Ge–O bond cleavage of the Ge(GeH3)2(OH)–OGeH3 cluster (native GeOx model) by H3PO4 in water, 3 further explicit waters, etchant at 1 mol/L, associative path; LC-ωPBE-D3(BJ)/SMD//B3LYP-D4 (remark: this method missed its lab check); Gibbs energy of the reactant complex relative to the separated reactants (25 °C) 3.3 kJ/mol; Gibbs energy of the first transition state relative to the separated reactants (Ge-O forms and H transfer, 25 °C) 34.7 kJ/mol; Gibbs energy of the first intermediate relative to the separated reactants (adduct, 25 °C) 16.1 kJ/mol; Gibbs energy of the second transition state relative to the separated reactants (H transfer, 25 °C) 32.2 kJ/mol; Gibbs energy of the second intermediate relative to the separated reactants (adduct, 25 °C) 32.0 kJ/mol; Gibbs energy of the third transition state relative to the separated reactants (Ge-O breaks and 2 H transfers, 25 °C) 26.4 kJ/mol
hydrolysis of the Ga-O bond of Ga(OH)2(H2O)-OSi(OH)3 under acidic conditions with H3O⁺ in aqueous solution (cluster model of a silicate of Ga), 3 further explicit waters, etchant at 1 mol/L, hydrolysis; LC-ωPBE-D3(BJ)/SMD//B3LYP-D4 (remark: this method missed its lab check; includes the metal's uptake of water; the metal may hold too few waters; forms with a further bridge, which can be much lower, were left out); Gibbs energy of the reactant complex relative to the separated reactants (25 °C) -1.4 kJ/mol; Gibbs energy of the product complex relative to the separated reactants (25 °C) 8.0 kJ/mol
wet-etch step in which aqueous F⁻ breaks the Si-O bond of the SiO2 cluster model Si(OH)2F-OSi(OH)3, 1 further explicit water, etchant at 1 mol/L, associative path; PBE0-D3(BJ)/SMD//B3LYP-D4 (remark: this method missed its lab check; with so few waters the separated reactants lie too high, so the etchant seems too reactive); Gibbs energy of the reactant complex relative to the separated reactants (25 °C) -44.5 kJ/mol; Gibbs energy of the first transition state relative to the separated reactants (Si-F forms, 25 °C) -19.6 kJ/mol; Gibbs energy of the intermediate relative to the separated reactants (adduct, 25 °C) -42.5 kJ/mol; Gibbs energy of the second transition state relative to the separated reactants (Si-O breaks, 25 °C) 20.9 kJ/mol; Gibbs energy of the product complex relative to the separated reactants (25 °C) -37.0 kJ/mol
water attack on cluster-modeled ScN (Sc(OH)F(H2O)-NHSc(OH)2(H2O)) with Sc-N bond rupture in aqueous solution, 3 further explicit waters, in pure water, hydrolysis; r2SCAN-D4/SMD//B3LYP-D4 (remark: this method missed its lab check; includes the metal's uptake of water; the metal may hold too few waters; forms with a further bridge, which can be much lower, were left out); Gibbs energy of the reactant complex relative to the separated reactants (25 °C) -73.3 kJ/mol; Gibbs energy of the transition state relative to the separated reactants (Sc-N breaks and H transfer, 25 °C) -32.1 kJ/mol; Gibbs energy of the product complex relative to the separated reactants (25 °C) -138.7 kJ/mol